1. Ni2Ga3 (space group P-3m1, No. 164), element: Ni: r2SCAN, harmonic RMS displacement of Ni along one axis at 298 K (r2SCAN) 0.072 Å